rutile TiO2, Pt substituting for Ti (Pt_Ti), charge -1, spin 1/2, about D2h symmetry, nucleus: Ti with 6 O at 1.88 to 1.99 Å, 3.58 Å from the atom with the most spin, mean of 4 alike; r2SCAN on HSE06 geometries (remark: not checked against measurements); CQ(⁴⁷Ti) -25.1 MHz